[HSE06] ferroelectric orthorhombic HfO2, interstitial iron: closest iron–oxygen distance, charge state +5 = 1.79 angstrom, closest iron–oxygen distance, charge state +4 = 1.80 angstrom, closest iron–oxygen distance, charge state +3 = 1.83 angstrom, closest iron–oxygen distance, charge state +2 = 1.86 angstrom, closest iron–oxygen distance, charge state +1 = 1.92 angstrom, closest iron–oxygen distance, charge state 0 = 1.90 angstrom
[HSE06] rhombohedral BaTiO3, iron dopant on a titanium site: closest iron–oxygen distance, charge state +1 = 1.73 angstrom, magnitude of the Fe displacement from its lattice site for defect charge +1 = 0.15 angstrom, closest iron–oxygen distance, charge state -1 = 1.99 angstrom, magnitude of the Fe displacement from its lattice site for defect charge -1 = 0.05 angstrom, closest iron–oxygen distance, charge state -2 = 2.09 angstrom, magnitude of the Fe displacement from its lattice site for defect charge -2 = 0.13 angstrom